Simulation summary

compound, symmetry, case, observed, functional, remark, static permittivity
CsScS2, R3m, -, -, r2SCAN, -, 13.9
YAgSe2, P3m1, -, -, PBEsol, -, 15.8
InAl4Sb5, I-4m2, -, -, r²SCAN+D3(BJ)-ATM, -, 12.3
Cs2Cd2F4BrCl, I4mm, at the lattice parameters of Rb2Cd2F4BrCl, -, r²SCAN+D4, -, 5.1
AlGaSb2O8, P2, "biaxial ε∥ = +0.5%, (001) plane", -, PBEsol, -, 12.8
CsBeBrCl2, Cc, under uniaxial strain of -1.2% in the [100] direction, -, PBEsol, -, 5.4
ScSnIO6, P312, -, -, PBEsol, doubtful: two programs disagree under PBEsol, 33.4
Lu2Hf2O5Se2, I4/mmm, -, -, PBEsol, -, 17.2
K2TlTaSe4, I-42m, at the lattice parameters of Rb2TlTaSe4, -, r2SCAN, -, 13.3
KRbAl2S4, Pm, -, -, r2SCAN, -, 8.2
SrBi2ZrO6, R3, at p = 8 GPa, -, r2SCAN, -, 30.7
pyrite-type silicon(IV) oxide, -, at p = 6 GPa, "SiO2 (amorphous, silica glass) at ambient pressure: static permittivity = 3.8 (298 K)", PBEsol, -, 14.3
PbZn3TeSSe2, Cm, -, -, r2SCAN, -, 13.1
MgAg2SiS4, I-42m, at 1 GPa, -, LDA, -, 8.4
chalcopyrite magnesium silicon arsenide, I-42d, at p = 0.5 GPa, -, r²SCAN+D3(BJ)-ATM, -, 10.7
Ca2MgPAs, Cmc21, -, -, PBEsol, -, 16.0
LaLu3S4F4, Imm2, -, -, PBEsol, -, 24.9
Zn2Cd3S3Te2, C2, -, -, PBEsol, doubtful, 11.2
Rb2MgCdF6, Fm-3m, "biaxial ε∥ = +2.25%, (001) plane", -, r2SCAN, -, 7.7
CsRbLu2O4, P-6m2, -, -, r2SCAN, -, 15.2
K2PdSe2, Immm, -, -, PBEsol, doubtful, 10.6
ScZn2SbO6, R3, -, -, PBEsol, -, 20.0
zircon lutetium vanadate, -, under uniaxial strain of +1.2% in the [001] direction, -, r2SCAN, -, 12.3
copper(I) tetracyanoborate, P-43m, -, -, r2SCAN, -, 3.3
NaYOsH6, F-43m, -, -, r2SCAN, -, 11.3
CaAgSbO4, I-4, -, -, PBEsol, doubtful, 9.6
KInS2, I-4m2, -, -, PBEsol, -, 10.7
YAlCO, R-3m, -, -, r2SCAN, -, 20.5
Sc2MgO4, R3m, -, -, r2SCAN, -, 18.6
Zn2PAt, I-42d, -, -, PBEsol, doubtful, 13.7
BaSrScSbO6, F-43m, -, -, LDA, -, 32.9
gahnite (zinc aluminate), -, "(110) in-plane biaxial strain of -3%, no out-of-plane cell relaxation", "unstrained ZnAl2O4 (Fd-3m): static permittivity = 8.5 (ceramic, at 12.3 GHz)", PBEsol, -, 8.1